Calculated properties

| Formula | Space group | Case | Functional | Largest principal refractive index at 1550 nm |
|---|---|---|---|---|
| CuBSeS | I212121 | gap: own, wavelength: 1550, height: 310 | r2SCAN, with independent particles | 3.00 |
| ordered In0.5Ga0.5N | No. 26 | - | r2SCAN with the gap of HSE06, with independent particles | 2.46 |
| wurtzite MgSe | - | - | r2SCAN+rVV10 with the gap of HSE06, with independent particles | 2.11 |
| AgHgSeF | Pmma | - | r2SCAN with the gap of HSE06, with independent particles | 2.64 |
| InGa2Te3 | No. 12 | - | r2SCAN with the gap of HSE06, with independent particles | 2.88 |
| Cd4ZnSe5 | R3m | - | r2SCAN with the gap of HSE06, with independent particles | 2.53 |
| chalcopyrite CuAlSe2 | - | - | r2SCAN with the gap of HSE06, with independent particles | 2.55 |
| In2Ga3As3S3 | Pmm2 | - | r2SCAN with the gap of HSE06, with independent particles | 2.84 |